Ga3AlB2P6 (space group P-6m2) | DFT (LDA) (remark: doubtful: it includes the strain energy of another functional's geometry) | heat of formation: 0.34 eV atom⁻¹
RuMn2Eu2Ge5 (space group Ibam, no. 72) | PBE+U | heat of formation: -0.33 eV atom⁻¹
Pt4SiSn3 (space group Pm, no. 6) | TPSS (remark: doubtful: it includes the strain energy of another functional's geometry) | heat of formation: -0.53 eV atom⁻¹
Mg3NF3 (space group Pm-3m, no. 221) | DFT-PBEsol | heat of formation: -2.60 eV atom⁻¹
MnHfSr2O6 (space group P4/mmm, no. 123) | DFT-PBEsol (remark: not the ground state) | heat of formation: -2.89 eV atom⁻¹
TiFeO3 (space group Cmcm) | DFT-PBEsol (remark: doubtful: it includes the strain energy of another functional's geometry) | heat of formation: -2.15 eV atom⁻¹ [lab value: TiFeO3 (R-3): formation enthalpy -1235.5 kJ/mol (298 K)]
defect chalcopyrite CdGa2Te4 (space group I-4) | AM05 | heat of formation: -0.35 eV atom⁻¹
Pd2GeSi (space group Pmn21, no. 31) | DFT (r2SCAN) (remark: doubtful: it includes the strain energy of another functional's geometry) | heat of formation: -0.46 eV atom⁻¹
TiPt4Si3 (space group Pm, no. 6) | revTPSS (remark: doubtful: it includes the strain energy of another functional's geometry) | heat of formation: -0.67 eV atom⁻¹
Sn2CuAu (space group P-3m1, no. 164) | r²SCAN+SOC | heat of formation: -0.09 eV atom⁻¹
InBPAs (space group R3m, no. 160) | DFT (LDA) | heat of formation: 0.11 eV atom⁻¹
Hg4S3Te (space group P3m1, no. 156) | AM05 (remark: doubtful: it includes the strain energy of another functional's geometry) | heat of formation: -0.13 eV atom⁻¹